Within HSE06 + transition-state theory with a kT/h prefactor, DB_N (back bonds to two Ga and one Al) near the interface of Al2O3 with (0001)-oriented Al0.25Ga0.75N (1.1 Å into the Al0.25Ga0.75N from interface 2, the N face, (000-1), of Al0.25Ga0.75N against Al2O3, total charge 0, reaction: N-H + H′2 → N-H′ + HH′) (remark: one path at one site in one model; not checked against measurements) is found to have a log10 kf (kf in s⁻¹, ZPE-corrected) at 125 °C of -19.4, a log10 kf (kf in s⁻¹, ZPE-corrected) at 400 °C of -5.9, a log10 of the backward rate constant in s⁻¹, including ZPE correction, at 125 °C of -19.4 and a log10 of the backward rate constant in s⁻¹, including ZPE correction, at 400 °C of -6.0.
Within RPBE + transition-state theory with a kT/h prefactor, a regular Si-N bond near the interface of nitrided SiO2 on 4H-SiC(11-20) (0.8 Å into the 4H-SiC from interface 1, total charge 0, reaction: Si-N + H2 → Si-H + H-N) (remark: one path at one site in one model; not checked against measurements) is found to have a log10 kf (kf in s⁻¹, ZPE-corrected) at 125 °C of -14.2, a log10 kf (kf in s⁻¹, ZPE-corrected) at 400 °C of -2.9, a log10 of the backward rate constant in s⁻¹, including ZPE correction, at 125 °C of 5.0 and a log10 of the backward rate constant in s⁻¹, including ZPE correction, at 400 °C of 8.5.
Within HISS + transition-state theory with a kT/h prefactor, a near-interfacial Si DB (back bonds to 2 O and 1 Si) in the SiO2/Si0.75Ge0.25(110) structure with Si0.75Ge0.25 constrained in-plane to the Si lattice (1.4 Å into the amorphous SiO2 from interface 1, total charge 0, reaction: Si• + HF → Si-F + H) (remark: one path at one site in one model; not checked against measurements) is found to have a log10 kf (kf in s⁻¹, ZPE-corrected) at 125 °C of 2.2, a log10 kf (kf in s⁻¹, ZPE-corrected) at 400 °C of 6.8, a log10 of the backward rate constant in s⁻¹, including ZPE correction, at 125 °C of -13.7 and a log10 of the backward rate constant in s⁻¹, including ZPE correction, at 400 °C of -2.6.
Within r2SCAN+rVV10 + transition-state theory with a kT/h prefactor, a regular Si-Si bond site near the interface in model 2 of the SiO2/Si(001) stack (1.9 Å into the Si from interface 1, total charge 0, reaction: Si-Si + H2O → Si-OH + H-Si) (remark: one path at one site in one model; not checked against measurements) is found to have a log10 kf (kf in s⁻¹, ZPE-corrected) at 125 °C of -7.1, a log10 kf (kf in s⁻¹, ZPE-corrected) at 400 °C of 1.3, a log10 of the backward rate constant in s⁻¹, including ZPE correction, at 125 °C of -13.8 and a log10 of the backward rate constant in s⁻¹, including ZPE correction, at 400 °C of -2.6.
a near-interface As dangling bond back-bonded to one Al, one Ga and one In in Al2O3/As-terminated In0.5Ga0.5As(001) (1.0 Å into the In0.5Ga0.5As from interface 2, the lower As-terminated (001) face of In0.5Ga0.5As against Al2O3, total charge 0, reaction: As• + NH3 → As-NH2 + H) was studied in LC-ωPBE + transition-state theory with a kT/h prefactor (remark: one path at one site in one model; the dangling bond's spin starts on another atom; the bonds that change differ from those named; the released atom ends up bonded, not free; not checked against measurements), where its log10 kf (kf in s⁻¹, ZPE-corrected) at 125 °C equals 1.7, its log10 kf (kf in s⁻¹, ZPE-corrected) at 400 °C equals 6.5, its log10 of the backward rate constant in s⁻¹, including ZPE correction, at 125 °C equals -7.6 and its log10 of the backward rate constant in s⁻¹, including ZPE correction, at 400 °C equals 1.0.
Within HSE06 + transition-state theory with a kT/h prefactor, Si dangling bond (two Si and one O back bonds) near the interface of HfO2 on Si(001) with a SiO2 interlayer (0.5 Å into the Si from interface 4, the lower (001) face of Si against SiO2, total charge 0, reaction: among the atoms of Si-H + HF, a step that breaks Si-H, O-H and Hf-F and forms Si-F, Hf-H and H-H) (remark: one path at one site in one model; a more direct path may be much lower; the start differs between HSE06 and r2SCAN; not checked against measurements) is found to have a log10 kf (kf in s⁻¹, ZPE-corrected) at 125 °C of -24.4 and a log10 kf (kf in s⁻¹, ZPE-corrected) at 400 °C of -8.9.
a Si dangling bond (backed by two Si and one O) near the interface of Hf0.5Zr0.5O2/SiO2 on Si(001) (0.5 Å into the Si from interface 4, the lower (001) face of Si against SiO2, total charge 0, reaction: Si• + H2 → Si-H + H) was studied in RPBE + transition-state theory with a kT/h prefactor (remark: one path at one site in one model; the released atom ends up bonded, not free; the same calculation in HSE06 missed its lab check), where its log10 kf (kf in s⁻¹, ZPE-corrected) at 125 °C equals 0.3, its log10 kf (kf in s⁻¹, ZPE-corrected) at 400 °C equals 5.7, its log10 of the backward rate constant in s⁻¹, including ZPE correction, at 125 °C equals -0.5 and its log10 of the backward rate constant in s⁻¹, including ZPE correction, at 400 °C equals 5.2.
Within RPBE + transition-state theory with a kT/h prefactor, an As(Ga)3 dangling-bond defect near the GaAs(110)/HfO2 interface (1.2 Å into the GaAs from interface 2, the lower (110) face of GaAs against HfO2, total charge 0, reaction: As• + H2 → As-H + H) (remark: one path at one site in one model; the released atom ends up bonded, not free; not checked against measurements) is found to have a log10 kf (kf in s⁻¹, ZPE-corrected) at 125 °C of 6.0, a log10 kf (kf in s⁻¹, ZPE-corrected) at 400 °C of 9.0, a log10 of the backward rate constant in s⁻¹, including ZPE correction, at 125 °C of 7.4 and a log10 of the backward rate constant in s⁻¹, including ZPE correction, at 400 °C of 9.9.